Ba$_{2}$Bi$_{2}$Se$_{5}$ (P$\bar{3}$m1), Te substituting for Se (next to 3 Bi), 1 in 20 / rVV10 / substitution energy 0.15 eV
IrMoV$_{2}$ (Fm$\bar{3}$m), W substituting for vanadium, 1 in 16 / BLYP (remark: doubtful: it includes the strain energy of another functional's geometry) / substitution energy 1.02 eV
InN$_{6}$Sc$_{3}$Y$_{2}$ (Pm), neutral missing Y atom (site 1 of 2), 24-atom cell / DFT (PBEsol) (remark: doubtful) / net spin magnetisation per cell 0.449 μB / maximum atom-resolved spin moment 0.092 μB
AuBaSn, (100) slab, about 10 Å thick (on the ordered crystal's own axes), with Pb for the outermost Sn / WC / calculated bandgap 0.00 eV
NiAs-type cobalt monoantimonide, (11$\bar{2}$0) face, 7.6 Å film / r2SCAN meta-GGA / D(E) averaged from about 0.4 eV below to about 0.4 eV above E$_{F}$ 1.132 states/eV per atom
Hf$_{2}$S$_{8}$TiZr (P3m1), neutral missing S atom (site 6 of 8), 36-atom cell / HSE06+D3(BJ) (remark: doubtful) / calculated largest energy gap near the Fermi level 1.048 eV
Mg2AlGa3O8 (R-3m) / SG4 / mean electronic dielectric constant ε$_{∞}$ 3.538 / static refractive index n(0) averaged over directions 1.881 / birefringence (n$_{e}$ − n$_{o}$) -0.026
C$_{3}$Ge$_{2}$Si$_{4}$Sn (Cm) / PET-MAD-S 1.6 (machine-learned potential) / Hill shear modulus 78.38 GPa / modulus of elasticity (Hill average) 194.2 GPa / highest Γ-point phonon frequency of the simulation cell 761.3 cm^-1 / Poisson's ratio from the Hill-averaged bulk and shear moduli 0.239 / v$_{L}$ (polycrystal) 7.026 km/s / isotropic aggregate V$_{S}$ 4.114 km/s